Calculated properties

Task: estimate the transition-state theory on HSE06-D3(BJ)//r2SCAN+rVV10 result for the reaction O-H* + Ru(PhEt)(Et-chd) → O-Ru(Et-chd)(PhEt·H)* (Ru(PhEt)(Et-chd) = (1-ethyl-1,4-cyclohexadiene)(ethylbenzene)ruthenium) on amorphous SiO₂ with a methylated surface, used as a model of SiOCH, having 2.8 Si-CH₃ and 1.4 OH per square nanometer (at a gas pressure of 10 Pa, in a 1.45 nm² simulation cell) (remark: r2SCAN+rVV10 missed its lab check on sticking probabilities; a lower path may exist; one patch of a glass that a learned potential made; the slab may have a lower form; with estimated vibrations).
Answer: log10 of the rate constant from the adsorbed state in s⁻¹ at 250 °C -1.9

Task: estimate the transition-state theory on optB88-vdW//r2SCAN+rVV10 result for the reaction N-H* + Hf(NO3)4 → N-Hf(NO3)3* + HNO3 on β-Si₃N₄(0001) with 6.0 OH/nm² and 6.0 NH/nm² (at a gas pressure of 10 Pa, in a 1.50 nm² simulation cell) (remark: r2SCAN+rVV10 missed its lab check on sticking probabilities; includes a surface proton's move; other bonds change too; the slab has a lower form; with estimated vibrations).
Answer: log10 of the rate constant from the adsorbed state in s⁻¹ at 250 °C -8.1

Task: estimate the transition-state theory on rev-vdW-DF2//r2SCAN+rVV10 result for the reaction O-H* + MoCl5 → O-MoCl4* + HCl at a full inhibitor layer of butylphosphonic acid (bound by BuPO3H2 + OH* → PC4H10O3* + H2O; 5.4 per nm²) on amorphous Al2O3 with 7.2 OH per nm² (1.11 nm² cell, gas at 10 Pa) (remark: not checked against measurements; from a constrained structure, not a true saddle; one patch of a glass that a learned potential made; the reference layer relaxed to a lower form; the slab has a lower form; with estimated vibrations).
Answer: log10 of the rate constant from the adsorbed state in s⁻¹ at 400 °C -61.3